DFT results

| Compound | Case | Method | Remark | d(Co–H) [Å] | Shortest Co–Co bond length [Å] | Co-Co bond length (max) [Å] |
|---|---|---|---|---|---|---|
| uncovered (0001) face of cobalt | surface Co atom (bonded to H and 9 Co; level with the adsorbate-free surface's top heavy atom; one of 2 alike) beside reacted SiH(NMe2)3 (split into C6H18N3Si (on Co) and H (on Co)), coverage 1.19 per nm² | r²SCAN+rVV10 | other products may be lower | 1.77 | 2.41 | 2.47 |